DFT results

Within hybrid DFT (HSE06), tetragonal HfGeO4 (space group No. 88) is found to have a computed smallest direct band-gap energy E_g,dir of 6.40 eV, a computed E_g (with SOC) of 6.22 eV, a mass density of 8.46 g/cm^3 and an E_hull (compound itself excluded from the hull) of -17 meV/atom.
Within DFT (r2SCAN), NaAuBi (space group P4/nmm) is found to have an average volume per atom of 25.8 Å³ per atom.
orthorhombic Si2O3Br2 (space group No. 63) was studied in r2SCAN+rVV10, where its mass density equals 2.60 g/cm^3, its E_hull (compound itself excluded from the hull) equals 57 meV/atom and its atomisation energy per atom equals 5.24 eV atom⁻¹.
Within DFT (PBE), orthorhombic Lu2S3 (space group No. 62) is found to have an enthalpy of formation of -1.98 eV atom⁻¹.